Simulation summary

Ba2Pd7Hg3O14 (space group C2/m) was studied in PBE, where its unit-cell parameter a equals 10.77 angstrom, its unit cell dimension b equals 6.438 angstrom, its lattice parameter c equals 10.97 angstrom, its calculated density equals 8.054 g/cm³, its mean NN distance equals 2.092 angstrom and its conventional-cell β equals 90.65 °.